Simulation summary

Calculations on ZnCoTa2 (space group P4/mmm) with DFT (r2SCAN) yield a density of states within about 0.2 eV of the Fermi level of 0.738 states/eV per atom and a mean Fermi velocity of 3.442 10⁵ m/s. With PET-OMat-S (machine-learned potential), we obtain for K2ThCu2S4 (space group C2/m) a formation energy of -1.24 eV per atom.